Simulation summary

Compound & Space group & Case & Method & Remark & Result \\
\hline
amorphous In-Zn oxide (In:Zn = 1:3) & - & defect-free, quenched sample 5 & LAK ΔSCF on r²SCAN geometries & such values missed their lab check; a learned potential made the glass & shift in the average binding-energy separation (O 1s minus In 3d) with respect to crystalline In$_{2}$O$_{3}$ 0.04 eV; shift in the average binding-energy separation (O 1s minus Zn 2p) with respect to crystalline ZnO -0.45 eV \\
Ti2AlN & P63/mmc & Au on Al's site & r2SCAN & not checked against measurements & dissolution energy of Au with elemental bulk Au and Al as reference states 0.17 eV \\
substitutional Cl on Mo sites at the (103)[010] symmetric tilt grain boundary of C11b-MoSi$_{2}$ & - & solute at the Mo site with the most free volume, 1 atom per 0.99 nm² & r2SCAN & not checked against measurements & energy of the segregated solute minus that of the solute on a substitutional site in bulk MoSi$_{2}$ -0.90 eV \\
reaction Ru(CH3)Cp(CO)2* → Ru(CH3)(CO)2* + (Cp)* on Ru(0001) precovered with 10.1 H per nm² & - & slab area 1.59 × 10⁻¹⁴ cm² per cell & rev-vdW-DF2 & this method missed its lab check on clean surfaces' barriers; the search may have missed a lower arrangement of the layer; DFT didn't follow the whole path & transition-state energy relative to the adsorbed reactant 0.76 eV; apparent activation energy relative to the gas-phase reactant -1.74 eV \\
zinc-blende AlAs & F-43m & Be on Al's site next to Te on As's site, charge 0, atom: Al with 3 As at 2.44 Å and 1 Te at 2.67 Å, 2.7 Å from the defect & r²SCAN ΔSCF & such values missed their lab check, which had only other elements; one k-point can split like atoms by about 0.3 eV & Al 2p binding energy shift with respect to the pristine bulk 0.23 eV; initial-state component of the aluminum 2p XPS chemical shift, referenced to the defect-free host 0.24 eV; final-state term of the Al 2p CLS (referenced to the defect-free bulk) -0.01 eV \\
the product complex of the gas-phase ligand exchange WO(CH3)F3 + Al(CH3)3 → WO(CH3)2F2 + Al(CH3)2F & - & singlet & ωB97M-V//ωB97X-D3(BJ) (ωB97X-V for some structures) & not checked against measurements & ΔH_298 with respect to the isolated reactants -169.5 kJ/mol \\
amorphous ternary oxide containing gallium and zinc in a mole ratio of 5 to 1 & - & O atom (bonded to 3 Ga; 3.46 Å from the defect) at interstitial H (charge -1; as H on metal; nearest metals Ga at 1.6 Å, Ga at 2.7 Å, Ga at 3.2 Å, Ga at 3.2 Å and Zn at 3.4 Å) & r2SCAN & such values missed their lab check; a learned potential made the glass; usually not the lowest form at this charge; includes a lasting rearrangement of the glass; the sign means little, as η is near 1 & ¹⁷O NMR quadrupolar coupling parameter C_Q -3.93 MHz; EFG tensor asymmetry 0.92 \\
alpha-aluminum(III) oxide & R$\bar{3}$c & N$_{\mathrm{O}}$–F$_{\mathrm{O}}$ complex, charge -1, spin 1/2, about C1 symmetry, nucleus: F with 3 Al at 1.75 to 2.10 Å, part of the defect, 2.41 Å from the atom with the most spin & HSE06 & this charge is never the stable one; in a test radical the isotropic part was over 25% off the all-electron value & smallest-magnitude principal value of the ¹⁹F hyperfine tensor 1755 MHz; principal value of A(¹⁹F) with the second-largest magnitude 1761 MHz; principal value of A(¹⁹F) with the largest magnitude 2044 MHz; core-polarisation correction to a$_{iso}$(¹⁹F) -27.9 MHz \\
otherwise uncovered germanium (001) surface with 2×1 periodicity & - & reaction Ga(C2H5)2* → GaC2H5* + H* + C2H4(g) (β-hydride elimination; the group's β H atom goes to a surface Ge atom that is three or more bonds from its site) at the two atoms of one dimer (Ge-Ga(C2H5)2 and Ge-H), slab model with a 2.56 nm² lateral cell & rev-vdW-DF2//r²SCAN+rVV10 & not checked against measurements; the surface rearranged as it relaxed & E$_{a}$ 0.90 eV; ΔE‡_rev (adsorbed products) 0.56 eV \\
CaF2 & Fm-3m & O on F's site next to O on F's site, charge 0, D2h symmetry & PBEsol at r²SCAN's lattice & - & oxygen–oxygen bond distance in the defect centre 1.515 Å \\
bond-breaking step N$_{2}$H$_{4}$* → NH$_{2}$NH* + H* on chlorine-precovered iridium (111), 7.8 Cl nm⁻² & - & slab area 1.03 × 10⁻¹⁴ cm² per cell & RPBE//rev-vdW-DF2 & the barrier may be too high, as the path starts above the reactants' lowest state; the layer rearranges into a higher form than its reference, and a lower one may exist; the search may have missed a lower arrangement of the layer; any barrier to entering the layer is left out & apparent activation energy relative to the gas-phase reactant 0.81 eV \\
bare tetragonal W$_{2}$N(001), of the β-Mo$_{2}$N type & - & ordered monolayer of the thiol C12H26S (R-SH → RS* + ½ H2, R = dodecyl) & r²SCAN+rVV10 on rev-vdW-DF2 geometries & this kind of calculation missed its lab check & packing density with the lower energy per molecule (3.64 vs. 5.46) 3.64 molecules/nm² \\
amorphous ternary oxide containing indium and zinc in a mole ratio of 2 to 1 & - & O atom (bonded to 2 In and 2 Zn; 2.91 Å from the defect) at an O vacancy (charge +2; the missing O was bonded to 3 In and 1 Zn; nearest metals In at 2.0 Å, Zn at 2.4 Å, In at 2.5 Å, In at 2.6 Å and Zn at 3.2 Å) & LAK on r²SCAN geometries & such values missed their lab check; a learned potential made the glass; the sign means little, as η is near 1 & ¹⁷O NMR quadrupolar coupling parameter C_Q -1.90 MHz \\
reaction Rh(cod)(Cp)* + O* → Rh(cod)* + cyclo[CH(O)CHCHCHCH]* on Rh(100) & - & cod: 1,5-cyclooctadiene & harmonic transition-state theory on optB88-vdW//rev-vdW-DF2 & the same calculation in rev-vdW-DF2 missed its lab check on barriers; the path may rise further; the barrier may be too low, as DFT didn't follow the whole path; only an estimate, as no saddle converged & common logarithm of the rate constant of the forward reaction in s⁻¹ per site, at 200 °C and unit coverages 6.2; common logarithm of the rate constant of the forward reaction in s⁻¹ per site, at 300 °C and unit coverages 7.3; common logarithm of the rate constant of the forward reaction in s⁻¹ per site, at 400 °C and unit coverages 8.1; log10 k$_{b}$ (s⁻¹ per site, unit coverages) at 300 °C -6.5 \\
deprotonation of [Cd(SO$_{4}$)(H$_{2}$O)$_{5}$] in water to give [Cd(SO$_{4}$)(OH)(H$_{2}$O)$_{3}$]⁻, H$_{2}$O and H⁺ & - & ligand, in any protonation state: sulfate & PBE0-D3(BJ)/SMD//B3LYP-D4 with no outer waters and a literature proton hydration energy & the same calculation in ωB97M-V/SMD missed its lab check; the method's mean absolute error on like measurements is 4.1 log units & −log K$_{a}$ at 25 °C 12.4 \\
4H-SiC & P63mc & F on C's site next to Mg on Si's site, in its lowest form at each charge & r2SCAN & not checked against measurements & relaxation volume for q = +1, E$_{F}$ at the VBM 9.2 Å^3; relaxation volume ΔV$_{rel}$ of the +1 charge state, Fermi energy at the conduction band edge 9.6 Å^3; linear strain dependence of the formation energy under in-plane biaxial tension on (001), defect charge +1, Fermi level pinned at the valence band edge -264 meV/%; dE_f/dε for uniaxial stress ∥ [100] (ε > 0 in tension, q = +1, E$_{F}$ = E$_{VBM}$, min. over orientations) -138 meV/%; max. dE_f/dε over orientations (uniaxial stress ∥ [100], tensile ε > 0, q = +1, E$_{F}$ = E$_{VBM}$) -86 meV/% \\
Sc-V co-doped Pbcn HfO$_{2}$ (3.12 cat.% Sc, 3.12 cat.% V) & - & fully relaxed, single Hf$_{30}$ScVO$_{64}$ SQS & r2SCAN & not checked against measurements & energy difference from the polar Pca2_1 phase, E − E(Pca2_1) 6.6 meV per formula unit \\
amorphous In$_{2}$O$_{3}$ & - & O atom (neighbours In at 2.11 Å (which has 6 O), In at 2.14 Å (5 O), In at 2.15 Å (6 O), In at 2.25 Å (6 O)), defect-free quenched configuration #6, spectral broadening 1 eV, measured ZnO peak used as the energy calibration standard & r²SCAN with a full core hole & such values missed their lab check; a learned potential made the glass & photon energy at which the O K-edge absorption cross section first reaches 0.25 Mb 532.08 eV; O K-edge absorption centroid position in the 528–548 eV window 538.20 eV; O K-edge XAS peak position (1st of 2 peaks) 534.1 eV; energy of the 2nd of 2 maxima in the oxygen K-edge X-ray absorption spectrum 538.3 eV \\
ferroelectric orthorhombic hafnium(IV) oxide & - & H$_{\mathrm{i}}$–Al$_{\mathrm{Hf}}$ complex, charge -1, spin 1/2, about C1 symmetry, nucleus: Al with 6 O at 1.87 to 2.04 Å, part of the defect, 3.9 Å from the atom with the most spin & PBEsol on HSE06 geometries & this charge is never the stable one; the electron may be partly the host's own; the isotropic part lacks core polarization & a$_{iso}$(²⁷Al) 0.24 MHz; ²⁷Al dipolar hyperfine coupling b (A$_{∥}$ = a$_{iso}$ + 2b) 0.32 MHz \\
α-cristobalite SiO2(101) with 4.9 single silanols per nm² & - & band of the bend of OH bonded to Hf and Si (one mode per cell) at the reacting site after the step O-H* + HfI4 → O-HfI3* + HI, 1.6 nm² cell & r²SCAN+rVV10 & not checked against measurements; the product may have lower forms & surface-normal component of the infrared intensity per cell 130 km/mol \\
monoclinic zirconium(IV) oxide & P2$_{1}$/c & point defect Tc$_{\mathrm{Zr}}$, charge +1, spin 1, about C1 symmetry, nucleus: O with 1 Tc at 1.97 Å and 2 Zr at 2.13 to 2.17 Å, 1.97 Å from the atom with the most spin & r²SCAN on HSE06 geometries & in a test radical the isotropic part was over 25% off the all-electron value & isotropic ¹⁷O hyperfine constant A$_{iso}$ -6.46 MHz; ¹⁷O anisotropic HFCC A$_{aniso}$ (A∥ = A$_{iso}$ + 2A_aniso) -6.11 MHz \\
2H-MoS2 & P63/mmc & vacancy of S, net spin 0 μB at charge 0 and 1 μB at charge -1 & r2SCAN & may be a broken-symmetry spin state; such values missed their lab check & energy released on relaxing charge state 0 from the equilibrium geometry of charge state -1 to its own 0.08 eV; Huang–Rhys factor on the q = 0 potential energy surface, starting from the q = -1 structure 3.6; effective phonon energy at charge 0, 0/-1 configuration coordinate 21 meV; energy released on relaxing charge state -1 from the equilibrium geometry of charge state 0 to its own 0.08 eV; Huang–Rhys factor on the q = -1 potential energy surface, starting from the q = 0 structure 3.7; effective phonon energy at charge -1, 0/-1 configuration coordinate 21 meV \\
ZrO$_{2}$ in the antipolar orthorhombic Pbca structure with a non-compensated O vacancy content of 1.56% (per O site) & - & lattice-matched to the (111) plane of the polar phase at 0% biaxial strain, in its own lowest-energy orientation, Zr$_{32}$O$_{63}$ supercell & HSE06 on r²SCAN+rVV10 geometries & not checked against measurements & calculated band gap (counting any defect levels) 2.29 eV \\
silicon (001) (clean, 2x1 reconstruction) & - & gain peak (mostly the scissor of PH2 bonded to Ge) in the infrared difference spectrum (after less before, reacting groups only, field normal to the surface, 20 cm-1 line width) of the step PH3(g) → PH2* + H* (at the two atoms of one dimer (bare Ge and bare Ge)), computational cell 2.4 nm² in area & r²SCAN+rVV10 & not checked against measurements; the product may have lower forms & increase in infrared intensity per cell (equivalent single line of the same height) 1.0 km/mol \\